r2SCAN run on RuTiAs (Ima2), (110) facet finished: hydrogen adsorption energy calculated with the r²SCAN functional = -0.88 eV, sulfur adsorption energy calculated with the r²SCAN functional = -2.35 eV, E_ads(H) − E_ads(S) (r2SCAN) = 1.47 eV
r2SCAN run on LaPbO (P4/nmm), (102) facet finished: hydrogen adsorption energy calculated with the r²SCAN functional = -0.18 eV